Computed values

the RPA on formation and cohesion (on r²SCAN's orbitals) predicts that shandite-type Rh3Pb2Se2 has a cohesive energy by the RPA of 4.31 eV per atom and a formation energy by the RPA of -0.36 eV per atom.